Computed values

We ran DFT-r2SCAN on a complex of a Sn dopant on a Hf site and a native O interstitial in baddeleyite-type hafnium(IV) oxide (charge -2, atom: Hf with 8 O at 2.05 to 2.37 Å, 2.1 Å from the defect) and found that its net Bader charge on Hf in the ground state is 2.62 e and its defect-induced change in the Bader charge on hafnium is -0.03 e.